Computed values

Calculations on the reaction Co(cyclo[C(CHCH3)CHCHCHCH])(EtCp)* → Co(EtCp)* + cyclo[C(CHCH3)CHCHCHCH]* on Co/Si-terminated CoSi2(110) with rev-vdW-DF2 yield a Co-C distance in the transition state (breaking bond) of 2.64 Å, a magnitude of the transition state's imaginary frequency (rigid slab) of 161 cm-1, a net Bader charge on the adsorbate in the transition state of -1.23 e and a zero-point correction to the forward barrier of -0.06 eV.

With harmonic transition-state theory on RPBE//rev-vdW-DF2, we obtain for SiH3F(ads) → SiH3(ads) + F(ads) on clean Si-terminated ZrSi2(021), axes c < a < b (remark: DFT didn't follow the whole path) a log10 of the forward rate constant in s⁻¹ (200 °C) of 4.5, a log10 of the forward rate constant in s⁻¹ (300 °C) of 5.7, a log10 of the forward rate constant in s⁻¹ (400 °C) of 6.6, a log10 of the backward rate constant in s⁻¹ (300 °C, per site at unit coverages) of -1.1 and a log10 of the reaction probability per collision from the gas (300 °C) of -10.3.

With HSE06 hybrid DFT, we obtain for the C-Ta pair (C_O–Ta_Hf) in baddeleyite-type hafnia (charge -2, spin 1/2, on the O site with 4 Hf at a mean 2.20 Å, about C1 symmetry, nucleus: Hf with 6 O at 2.06 to 2.27 Å and 1 C at 2.19 Å, 3.42 Å from the atom with the most spin) (remark: hardly checked against measurements for such a metal; the isotropic part lacks core polarization) an isotropic ¹⁷⁷Hf hyperfine coupling a of 12.0 MHz and an axial ¹⁷⁷Hf hyperfine coupling b (A∥ = a + 2b) of -0.94 MHz.

Calculations on an In atom (bonded to 6 O; 3.48 Å from the defect) at interstitial H (charge +1; as a hydroxyl; nearest metals In at 2.6 Å, In at 2.6 Å, In at 2.9 Å, In at 3.4 Å and In at 3.5 Å) in amorphous In-Zn oxide (In:Zn = 2:1) with r2SCAN meta-GGA (remark: such values missed their lab check, which had only other elements; a learned potential made the glass) yield a quadrupole coupling C_Q of ¹¹⁵In of 151 MHz and a field-gradient asymmetry η of 0.51.

With rev-vdW-DF2, we obtain for the band of the bend of CH bonded to two C and Ru (mixed with the C-C stretch of CH bonded to two C and Ru; the highest in wavenumber of 6 such; 2 modes per cell) at the reacting site before the step O-Ru(C5H5)(CO)2* + H2O → O-Ru(OH)(CO)2* + CpH (earlier: RuCpEt(CO)2 binds at O-H and loses Et as C2H6) on α-cristobalite SiO2(101) with 4.9 single silanols per nm² (1.6 nm² cell) (remark: not checked against measurements) an infrared intensity (per cell, field normal to the surface) of 6.1 km/mol.

Calculations on interstitial H close to the interface of Al2O3 on the In-terminated (001) surface of InAs (2.0 Å into the InAs from interface 2, the lower cation-terminated (001) face of InAs against Al2O3, bonded to 1 As at charge +1, bonded to 1 In at charge -1, Fermi level at the VBM of InAs, against H2 molecules) with HISS (remark: one site in one model; includes a wider rearrangement of the stack; not converged with the cell's size; not checked against measurements) yield a formation energy (charge +1) of -0.93 eV.

Calculations on the N-Si pair (N_O–Si_La) in A-type lanthana (charge +1, spin 1/2, on the O site with 6 La at a mean 2.73 Å, about Cs symmetry, nucleus: La with 6 O at 2.37 to 2.68 Å and 1 N at 2.69 Å, 2.69 Å from the atom with the most spin, mean of 2 alike) with r2SCAN on HSE06 geometries (remark: this charge is never the stable one) yield a net spin on the atom (in its Voronoi cell) of -0.002 electrons.

With rev-vdW-DF2, we obtain for the band of the Si-Ge stretch of GeH3 bonded to Si (mixed with the motion of the slab's own bonds; one mode per cell) at the reacting site after the step Ge2H6(g) → GeH3* + GeH3* (at the two atoms of one dimer (bare Si and bare Sn)) on Si(001)-2×1 with all other surface sites capped by H (supercell cross-section 2.4 nm²) (remark: the product may have lower forms; less sure, as it couples to atoms that were held) a harmonic wavenumber of 397 cm-1.

With r2SCAN-D4//ωB97X-D3(BJ), we obtain for the gas-phase dissociation MoO2H(iPr-amd) → MoO2(iPr-amd) + H (iPr-amd: N,N'-diisopropylacetamidinato) (remark: not checked against measurements) a bond dissociation energy at 0 K of 2.47 eV.

Calculations on a rutile (101) TiO2/GeO2 SL (layer thicknesses of 3 and 1 cation planes, stress-free P21/c structure, axes labeled as in ideal rutile) with PBEsol on r2SCAN+rVV10 geometries (remark: this method missed its lab check) yield an optical permittivity along a of 6.40, an optical permittivity along b of 6.50 and an optical permittivity along c of 7.50.

With HSE06 hybrid DFT, we obtain for substitutional In on an Si site near the amorphous SiO2/amorphous InGaZnO4 interface (site in the amorphous SiO2 film, 0.2 Å off interface 1, CN = 4 (O)) (remark: one site in one model; involves a charge at which the stack's own anions bond to each other; a charge may be bound only by the small cell; this method missed its lab check; includes rebonding) a mass-weighted displacement ΔQ between the charge states (+1/0) of 11.6 amu^½ Å.

Calculations on the Si-N pair (Si_Ga–N_i) in wurtzite gallium nitride (charge +1, Cs symmetry, local vibrational mode: the 10th highest of 11, in a phonon gap) with r2SCAN meta-GGA (remark: its lab check passed, but had no case like this) yield an isotope shift of the harmonic wavenumber (¹⁵N in place of ¹⁴N at the defect's N) of -0.4 cm-1 and an isotope shift of the harmonic wavenumber (³⁰Si in place of ²⁸Si at the defect's Si) of -5.6 cm-1.